Simulation summary

According to r²SCAN, BaGd2O3 (space group P-3m1) (remark: not the ground state) has a bulk modulus of 98 GPa.